Calculated properties

dipalladium silicide (P-62m), dissolved Li, chemical potentials bounded by the elemental phases or spontaneous vacancy formation, competing compounds not considered | optB86b-vdW on r2SCAN geometries (remark: the same calculation in r2SCAN missed its lab check; this route is in doubt) | equilibrium activation energy for diffusion by the Pd vacancy mechanism, relative to its most stable site (Pd-rich limit): 4.08 eV | Q (V_Pd mechanism, equilibrium, Si-rich, from the most stable site): 1.83 eV